Simulation summary

a free-standing α-Al2O3(11-20) slab (corundum, R-3c) with 6 cation layers (Miller indices referred to a 4.8 × 4.8 × 13.0 Å cell, 5 H2O adsorbed per 36 Å² surface cell on each side) was studied in r2SCAN on r2SCAN+rVV10 geometries (remark: not checked against measurements), where its energy relative to the bulk α (corundum, R-3c) phase and free H2O at 0 K equals -138.1 meV per cation.